compound	system	theory	remark	result
cubic In2O3 (space group Ia-3) in which B replaces 3.12% of the In atoms (9.5×10²⁰ cm⁻³)	charge-neutral periodic doping, site bonded to 6 oxygen atoms, cell fixed to the undoped r2SCAN lattice, dopant site symmetry 1, no spin-orbit interaction	DFT-r2SCAN	not checked against measurements; another form is close in energy, and other methods may prefer it	dopant-induced VB edge shift (host-core reference) 0.017 eV; spectral weight PKm(k) of the valence band edge state 78 %; percentage contribution of boron to the valence band maximum (VBM) 0.0 %; ΔE_CBM (doped minus undoped, host cores aligned) 0.033 eV; remaining spectral weight at the bottom of the conduction band 94 %; CBM weight on B 0.3 %
the gas-phase ligand exchange Cu(acac)2 + Al(C2H5)3 → Cu(C2H5)(acac) + Al(C2H5)2(acac)	acac: acetylacetonate	ωB97X-D3(BJ)	-	298 K reaction entropy at 1 bar 10.5 J/(mol K); zero-point energy correction to the reaction enthalpy 1.6 kJ/mol
lone Pd adatom at a square-microfaceted A step on Re(0001)	-	transition-state theory on PBEsol with r2SCAN+rVV10's prefactor	the same calculation in r2SCAN+rVV10 missed its lab check on barriers	rate constant k(25 °C) per path for hops along the step's lower edge 0.041 s⁻¹; rate constant k(100 °C) per path for hops along the step's lower edge 26 s⁻¹; rate constant k(250 °C) per path for hops along the step's lower edge 43000 s⁻¹; rate constant k(400 °C) per path for hops along the step's lower edge 2.6e+06 s⁻¹
a-InGaZnO (In:Ga:Zn = 2:1:1)	Ga atom (bonded to 4 O; 3.49 Å from the defect) at an O vacancy (charge 0; the missing O was bonded to 3 In and 1 Zn; nearest metals In at 1.8 Å, Zn at 2.1 Å, In at 2.3 Å, In at 2.3 Å and Ga at 3.3 Å)	LAK on r2SCAN geometries	such values missed their lab check; a learned potential made the glass	gallium-71 quadrupolar coupling C_Q 17.8 MHz
bare monoclinic HfO2(-111)	surface O atom (bonded to 2 Hf, and to Ta of the adsorbate; 0.2 Å above the adsorbate-free surface's top heavy atom) beside the adsorbed product of the step Ta(NMe2)5 → Ta(NMe2)4* + NMe2*, coverage 0.76 per nm²	PBEsol ΔSCF on r2SCAN+rVV10 geometries	its lab check passed, but had no case like this; the product may have lower forms	O 1s core ionization energy (relative to the vacuum level of the surface with no adsorbate, calibrated using one experimental peak) 535.64 eV; O 1s CLS relative to the substrate component -0.02 eV
amorphous In-Ga mixed oxide with a molar In-to-Ga ratio of 1:2	O atom (bonded to 2 In and 1 Ga; 3.89 Å from the defect) at an O vacancy with two H 3.5 and 4.1 Å away (charge 0; as two H on metals; the missing O was bonded to 1 In and 2 Ga; the metals nearest to the vacant site are Ga at 2.0 Å, In at 2.0 Å, Ga at 2.3 Å, In at 3.0 Å and In at 3.5 Å)	LAK on r2SCAN geometries	such values missed their lab check; a learned potential made the glass	¹⁷O quadrupole coupling C_Q (eQV_zz/h) 5.32 MHz
CH2N(CH)CH2* → CH2NCH2* + CH* on Pt(111)	-	rev-vdW-DF2	-	stretched C-N bond length in the TS geometry (bond breaking) 2.18 Å; magnitude of the TS imaginary frequency with the slab atoms held fixed 265 cm^-1; Bader charge on the adsorbate in the transition state (net) -0.01 e; ZPVE correction to the forward barrier height -0.09 eV
the reaction AlCl2I* → AlCl2* + I* on Al/Cu-terminated θ-CuAl2(101)	-	harmonic transition-state theory on optB88-vdW//rev-vdW-DF2	the same calculation in rev-vdW-DF2 missed its lab check on barriers	log10 of the forward rate constant in s⁻¹ at 200 °C 11.2; log10 of the forward rate constant in s⁻¹ at 300 °C 11.4; log10 of the forward rate constant in s⁻¹ at 400 °C 11.6; log10(k_rev/s⁻¹) at 300 °C, per site at unit coverages 10.2; reactive sticking coefficient at 300 °C (log10) 0.0